CdAgCu in I4mm
functional: DFT-HSE06
remark: without LO-TO splitting
maximum zone-center phonon frequency (no LO-TO splitting): 153 cm⁻¹

In<sub>4</sub>Al<sub>4</sub>SbAs<sub>7</sub> in R3m
functional: DFT-PBEsol
cell volume per atom: 26 Å³/atom

Mg<sub>2</sub>TaCu in I4/mmm
functional: DFT-PBEsol
elastic stiffness c33: 125.3 GPa
elastic stiffness c44: 77.19 GPa
Hill-averaged Poisson ratio: 0.260
longitudinal sound speed in the polycrystalline material: 4.754 km/s
shear sound speed (polycrystalline): 2.707 km/s
elastic Debye temperature θ<sub>D</sub>: 348.9 K

CsRbZn<sub>2</sub>P<sub>2</sub> in P-3m1
functional: WC
calculated direct gap E<sub>g</sub>,dir: 0.631 eV

Sr<sub>2</sub>CuZnO<sub>4</sub> in P4/mmm
functional: DFT-PBEsol
elastic stiffness c33: 126.7 GPa
elastic stiffness c44: 11.30 GPa
Hill-averaged Poisson ratio: 0.332

FePtNi in I4mm
functional: MACE-MPA-0 (machine-learned potential)
elastic stiffness c44: 111.3 GPa
Hill-averaged Poisson ratio: 0.321
longitudinal sound speed in the polycrystalline material: 4.921 km/s
shear sound speed (polycrystalline): 2.527 km/s
elastic Debye temperature θ<sub>D</sub>: 357.9 K

Nb<sub>3</sub>As in Pm-3n
functional: WC
formation energy from the elements: -0.4 eV atom⁻¹

Ti<sub>6</sub>SeO<sub>5</sub> in P-62m, ε<sub>biax</sub> = +2% in the (10-10) plane
functional: DFT-PBEsol
minimum optical phonon frequency ω<sub>min</sub> at the Γ point (imaginary modes negative): 158.4 cm⁻¹

CaSiF6 in Fm-3m
functional: DFT-PBEsol
isotropic shear modulus μ (Hill approximation): 28.44 GPa
E<sub>VRH</sub>: 75.00 GPa
elastic stiffness c11: 176.8 GPa
elastic stiffness c12: 14.84 GPa
elastic stiffness c44: 11.54 GPa

Cu<sub>4</sub>SnGeS<sub>6</sub> in Cm, ε<sub>biax</sub> = +3% in the (100) plane
functional: DFT-r2SCAN
minimum optical phonon frequency ω<sub>min</sub> at the Γ point (imaginary modes negative): 58.64 cm⁻¹

YScZn<sub>2</sub>Ga<sub>2</sub> in P-3m1
functional: r²SCAN+SOC
formation energy from the elements: -0.6 eV atom⁻¹

GaAl4N5 in I4/m, +1.5% uniaxial strain along [001]
functional: DFT-r2SCAN
cell parameter a: 6.419 Å
unit-cell edge length c: 4.134 Å
volumetric mass density: 4.829 g/cm3
mean nearest-neighbor separation: 2.007 Å
shortest N–neighbor distance in the first coordination shell: 1.996 Å
longest N–neighbour distance in the first coordination sphere: 2.072 Å